Crystal, Space group, Theory, Atomic volume [Å³ per atom]
monoclinic Ga2N8SbTaZn4, No. 6, DFT-r2SCAN, 12.4
rhombohedral BrFGaLa4Ni2Si3, No. 160, r2SCAN+rVV10, 22.2